formula & symmetry & system & functional & result \\
\hline
Ag4In & Pnma, no. 62 & - & r²SCAN & average energy of a set of vacancies 0.62 eV \\
TaPd12Sn3 (112) surface & P4/mmm, no. 123 & - & RPBE & surface energy γ 1.2 J m-2 \\
Fe6AlGe & P4/mmm, no. 123 & - & r²SCAN & energy above the lowest-energy combination of other phases 32 meV/atom; atomization energy per atom 4.53 eV per atom; DOS at EF 0.55 per eV per atom \\
Dy3Pd3Pb3H & P-62c, no. 190 & spin-restricted & r²SCAN & volume 20 Å³/atom \\